{"formula": "Mo4NiPtAg2", "sg": "Pmm2, #25", "case": "1 + 1 superlattice", "xc": "PBEsol", "remark": "doubtful: it includes the strain energy of another functional's geometry", "heat of formation [eV/atom]": 0.22}
{"formula": "HfTiZr2N4", "sg": "P-6m2", "case": "1 + 1 superlattice", "xc": "PBEsol", "heat of formation [eV/atom]": -1.84}
{"formula": "PbHfO3", "sg": "P4mm", "xc": "r2SCAN", "remark": "doubtful: it includes the strain energy of another functional's geometry", "heat of formation [eV/atom]": -2.88}
{"formula": "MnCoAs4", "sg": "P2/m, #10", "xc": "LDA", "remark": "doubtful: it includes the strain energy of another functional's geometry", "heat of formation [eV/atom]": -0.29}
{"formula": "HfZrS2SeTe", "sg": "Cm", "case": "1 + 1 superlattice", "xc": "rev-vdW-DF2", "heat of formation [eV/atom]": -1.40}
{"formula": "CuAgIn5Sn", "sg": "P4mm, #99", "case": "2 + 2 superlattice", "xc": "PBEsol", "heat of formation [eV/atom]": 0.02}
{"formula": "InAlNSb", "sg": "P3m1", "xc": "MACE-MPA-0 (machine-learned potential)", "heat of formation [eV/atom]": -0.07}
{"formula": "TaNbCN", "sg": "P3m1, #156", "case": "4 + 4 superlattice", "xc": "MACE-MPA-0 (machine-learned potential)", "heat of formation [eV/atom]": -0.63}
{"formula": "chalcopyrite silver aluminium telluride", "xc": "r2SCAN", "heat of formation [eV/atom]": -0.44}
{"formula": "cubic AlLaO3", "xc": "r2SCAN", "heat of formation [eV/atom]": -3.62, "observed": "La2Al2O6 (R-3c): formation enthalpy = -3588 kJ/mol (298 K)"}
{"formula": "HfTaNb2C4", "sg": "P-6m2", "case": "1 + 1 superlattice", "xc": "PBE", "heat of formation [eV/atom]": -0.55}
{"formula": "Ag2AlInTe4", "sg": "P2221, #17", "case": "2 + 2 superlattice", "xc": "PBE", "remark": "doubtful: it includes the strain energy of another functional's geometry", "heat of formation [eV/atom]": -0.31}
{"formula": "AuAgInSn", "sg": "Pmm2, #25", "case": "1 + 1 superlattice", "xc": "PBEsol", "heat of formation [eV/atom]": -0.12}
{"formula": "PtRuNi2Ge4", "sg": "Pm, #6", "xc": "revPBE", "remark": "doubtful: it includes the strain energy of another functional's geometry", "heat of formation [eV/atom]": -0.31}
{"formula": "TiWO4", "sg": "Cmmm, #65", "case": "1 + 1 superlattice", "xc": "PBE", "heat of formation [eV/atom]": -2.42}
{"formula": "InGaSeS", "sg": "Pm, #6", "case": "3 + 3 superlattice", "xc": "PBEsol", "heat of formation [eV/atom]": -0.52}